At the rVV10 level, NbWS2Se2 (P-6m2) (at 0.5 GPa) shows an average DOS within approximately ±0.2 eV of the Fermi level of 0.489 states/eV per atom.
At the vdW-DF2 level, ordered W0.5Mo0.5Co3 (P-6m2) (+2% uniaxial strain along [11-20]) shows an average DOS within approximately ±0.2 eV of the Fermi level of 0.709 states/eV per atom, a spin polarisation near the Fermi level of -17.49 % and a highest spin moment of any atom of 0.382 μ_B.